DFT results

crystal, space group, functional, E_form [eV per atom]
ScFeRh4Al2, P4/mmm, r2SCAN, -0.9
hexagonal LiBa2AgP2, "P-6m2, #187", r²SCAN+rVV10, -1.0
triclinic KP15, "P-1, #2", r²SCAN+rVV10, -0.1
orthorhombic La3PdAu2, "Cmmm, #65", r2SCAN, -0.8